{"compound": "a bilayer of PtSSe (Se-Pt-S from the bottom) on GaS sliding from AbbA BaC to AbbA CbA stacking", "system": "sites lettered from the bottom, anions in capitals, strained to a common lattice", "method": "optB86b-vdW", "remark": "not checked against measurements; sensitive to the choice of valence shells", "interlayer binding energy (in AbbA BaC stacking) [meV/Å²]": 19.42, "Eb for sliding from AbbA BaC stacking [meV per unit cell]": 14.25, "sliding barrier per area (out of AbbA BaC stacking) [meV/Å²]": 1.264, "energy barrier for interlayer sliding away from AbbA CbA stacking [meV per unit cell]": 13.62, "peak interlayer shear stress (out of AbbA BaC stacking) [MPa]": 290}
{"compound": "a bilayer of H-WSTe (S-W-Te from the bottom) on H-WSTe (Te-W-S from the bottom) sliding from AbA BcB to AbA CaC stacking", "system": "sites lettered from the bottom, anions in capitals", "method": "rev-vdW-DF2", "remark": "not checked against measurements; sensitive to the choice of valence shells", "interlayer binding energy Eb [meV/Å²]": 22.82, "potential energy barrier for sliding one layer over the other [meV per unit cell]": 18.73, "sliding energy barrier per unit area [meV/Å²]": 1.931, "maximum interfacial shear stress between the sliding layers [MPa]": 506}
{"compound": "bilayer of BiTeI (Te-Bi-I from the bottom) sliding from AbC AbC to AbC BcA stacking", "system": "sites labeled bottom to top, uppercase for anions and lowercase for cations", "method": "optB86b-vdW", "remark": "not checked against measurements; sensitive to the choice of valence shells", "interlayer binding energy for AbC AbC stacking [meV/Å²]": 17.95, "interlayer slip barrier from AbC AbC stacking [meV per unit cell]": 26.58, "sliding barrier per area out of AbC AbC stacking [meV/Å²]": 1.629, "energy barrier for sliding out of AbC BcA stacking [meV per unit cell]": 16.47, "ideal interlayer shear strength for sliding from AbC AbC stacking [MPa]": 318}
{"compound": "6-layer stack of BN in Ab Ca Ab Bc Ab Bc stacking", "system": "sites labeled bottom to top, uppercase for anions and lowercase for cations", "method": "rev-vdW-DF2", "remark": "not checked against measurements; this method probably binds layers somewhat too strongly", "interlayer binding energy per unit area per interface [meV/Å²]": 21.43}